Calculated properties

At the optB86b-vdW level, Ge2SiN4 in No. 9 (biaxial ε_∥ = -1.5%, (010) plane) shows a calculated band gap of 2.63 eV. At the DFT (r2SCAN) level, ordered Ge0.5Si2.5N4 in No. 6 (biaxial ε_∥ = -1.2%, (100) plane) shows a volume of 10.5 Å³ per atom.